Computed values

compound & case & functional & remark & tr(ε$_{∞}$)/3 \\
\hline
tetragonal (P42/nmc) ZrO2 with Gd on 6.25% of the cation sites and Ta on 6.25% of the cation sites & stress-free, one quasi-random Zr28Gd2Ta2O64 cell & DFT (LDA) & not checked against measurements & 5.57 \\
t-phase Hf$_{0.5}$Zr$_{0.5}$O$_{2}$ (space group P42/nmc) with 6.25 cation% Sc and 3.12 cation% W & 0 GPa, Zr$_{15}$Hf$_{14}$Sc$_{2}$WO$_{64}$ quasirandom supercell, single configuration & r2SCAN+rVV10 & not checked against measurements & 4.97 \\
polar orthorhombic (Pca21) ZrO2 with Al on 6.25% of the cation sites, Y on 6.25% of the cation sites and compensating vacancies on 3.12% of the O sites & stress-free, one quasi-random Zr28Al2Y2O62 cell & DFT-HSE06 & not checked against measurements; a more distorted form of the stress-free polar phase is lower & 4.48 \\
polar orthorhombic (Pca21) Hf$_{0.5}$Zr$_{0.5}$O$_{2}$ with In on 3.12% of the cation sites and Ta on 3.12% of the cation sites & 0 GPa, Hf$_{15}$Zr$_{15}$InTaO$_{64}$ quasirandom supercell, single configuration & DFT-HSE06 & not checked against measurements & 4.56 \\
HfO$_{2}$, tetragonal, S.G. P42/nmc, 6.25% of cation sites occupied by Ce & on a (001) polar-phase template at -2% epitaxial strain, in its own energetically favored orientation, one Hf$_{30}$Ce$_{2}$O$_{64}$ quasirandom configuration & r2SCAN+rVV10 & not checked against measurements & 4.92 \\
tetragonal (P42/nmc) Hf0.5Zr0.5O2 with Y on 12.5% of the cation sites, Ce on 6.25% of the cation sites and compensating vacancies on 3.12% of the O sites & stress-free, one quasi-random Hf13Zr13Y4Ce2O62 cell & DFT-HSE06 & not checked against measurements; the tetragonal cell is distorted, and is tetragonal only on average; nearer to cubic than to tetragonal & 4.53 \\
t-HfO$_{2}$:La (P42/nmc) with 12.5% La on the cation sublattice and 3.12% charge-compensating V_O on the O sublattice & on a (001) polar-phase template at -2% epitaxial strain, in its own energetically favored orientation, one Hf$_{28}$La$_{4}$O$_{62}$ quasirandom configuration & DFT-PBEsol & not checked against measurements; the tetragonal cell is distorted, and is tetragonal only on average & 5.09 \\
vacancy-compensated La-doped ZrO$_{2}$ (monoclinic, P21/c) with 18.8% La on cation sites and 4.69% vacancies on O sites & 0 GPa, Zr$_{26}$La$_{6}$O$_{61}$ quasirandom supercell, single configuration & DFT-HSE06 & not checked against measurements & 4.35 \\
t-Hf$_{0.5}$Zr$_{0.5}$O$_{2}$:Y (P42/nmc) with 18.8% Y on the cation sublattice and 4.69% charge-compensating V_O on the O sublattice & 0 GPa, Hf$_{13}$Zr$_{13}$Y$_{6}$O$_{61}$ quasirandom supercell, single configuration & DFT-PBEsol & not checked against measurements; the tetragonal cell is distorted, and is tetragonal only on average; nearer to cubic than to tetragonal & 5.13 \\
ZrO$_{2}$ in the tetragonal P42/nmc phase with 3.12% anion-site N substitution and compensating vacancies on 1.56% of the O sites & Zr$_{32}$O$_{61}$N$_{2}$ supercell, zero stress & DFT-PBEsol & not checked against measurements & 5.71 \\
t-phase ZrO$_{2}$ (space group P42/nmc) with 3.12 cation% Zn and 3.12 cation% Mo & 0 GPa, Zr$_{30}$ZnMoO$_{64}$ quasirandom supercell, single configuration & DFT (LDA) & not checked against measurements & 5.66 \\
t-HfO$_{2}$:Y (P42/nmc) with 6.25% Y on the cation sublattice and 1.56% charge-compensating V_O on the O sublattice & on a (111) polar-phase template at +3% epitaxial strain, in its own energetically favored orientation, one Hf$_{30}$Y$_{2}$O$_{63}$ quasirandom configuration & DFT (LDA) & not checked against measurements; the tetragonal cell is distorted, and is tetragonal only on average & 5.05 \\
tetragonal (P42/nmc) ZrO2 with Mg on 3.12% of the cation sites and Mo on 3.12% of the cation sites & stress-free, one quasi-random Zr30MgMoO64 cell & DFT-r2SCAN & not checked against measurements & 5.08 \\
vacancy-compensated Ni-doped HfO$_{2}$ (monoclinic, P21/c) with 9.38% Ni on cation sites and 4.69% vacancies on O sites & 0 GPa, Hf$_{29}$Ni$_{3}$O$_{61}$ quasirandom supercell, single configuration & DFT-PBEsol & not checked against measurements; the gap is narrow, which makes responses unsure; an electronic state is unsure & 5.01 \\
t-Hf$_{0.5}$Zr$_{0.5}$O$_{2}$:Pb (P42/nmc) with 9.38% Pb on the cation sublattice and 4.69% charge-compensating V_O on the O sublattice & 0 GPa, Zr$_{15}$Hf$_{14}$Pb$_{3}$O$_{61}$ quasirandom supercell, single configuration & DFT-HSE06 & not checked against measurements; the tetragonal cell is distorted, and is tetragonal only on average & 4.66 \\
polar orthorhombic (Pca21) HfO$_{2}$ with La on 12.5% of the cation sites and W on 6.25% of the cation sites & 0 GPa, Hf$_{26}$La$_{4}$W$_{2}$O$_{64}$ quasirandom supercell, single configuration & DFT (LDA) & not checked against measurements & 5.29 \\
t-phase Hf$_{0.5}$Zr$_{0.5}$O$_{2}$ (space group P42/nmc) with 9.38 cation% Al and 9.38 cation% P & 0 GPa, Hf$_{13}$Zr$_{13}$Al$_{3}$P$_{3}$O$_{64}$ quasirandom supercell, single configuration & r2SCAN+rVV10 & not checked against measurements; the tetragonal cell is distorted, and is tetragonal only on average & 4.57 \\
Hf$_{0.5}$Zr$_{0.5}$O$_{2}$:Te (Pca2₁, Te on 3.12% of cation sites) & 0 GPa, Zr$_{16}$Hf$_{15}$TeO$_{64}$ quasirandom supercell, single configuration & DFT (LDA) & not checked against measurements & 5.43 \\
P42/nmc polymorph of ZrO$_{2}$ with an overall cation-site La occupancy of 6.25%, a compensating O-site vacancy fraction of 1.56% and the dopants ordered to fill contiguous cation planes one at a time, perpendicular to the polar polymorph's c axis & Zr$_{30}$La$_{2}$O$_{63}$ supercell, zero stress & DFT-HSE06 & not checked against measurements & 4.69 \\
monoclinic (P21/c) Hf0.5Zr0.5O2 with Sn on 18.8% of the cation sites & stress-free, one quasi-random Hf13Zr13Sn6O64 cell & DFT (LDA) & not checked against measurements & 5.10 \\
polar orthorhombic (space group No. 29) Hf$_{0.5}$Zr$_{0.5}$O$_{2}$ co-substituted with Al (3.12% of cation sites) and Y (3.12% of cation sites) plus compensating O-site vacancies (1.56% of O sites) & 0 GPa, Hf$_{15}$Zr$_{15}$AlYO$_{63}$ quasirandom supercell, single configuration & DFT (LDA) & not checked against measurements & 5.21 \\
monoclinic (P21/c) ZrO2 with Cd on 6.25% of the cation sites and compensating vacancies on 3.12% of the O sites & stress-free, one quasi-random Zr30Cd2O62 cell & DFT-r2SCAN & not checked against measurements & 4.77 \\
HfO$_{2}$, tetragonal, S.G. P42/nmc, 25% of cation sites occupied by Zr & 0 GPa, Hf$_{24}$Zr$_{8}$O$_{64}$ quasirandom supercell, single configuration & DFT-HSE06 & not checked against measurements & 4.54 \\
polar orthorhombic (Pca21) ZrO$_{2}$ with In on 3.12% of the cation sites and Nb on 3.12% of the cation sites & 0 GPa, Zr$_{30}$InNbO$_{64}$ quasirandom supercell, single configuration & DFT (LDA) & not checked against measurements & 5.54 \\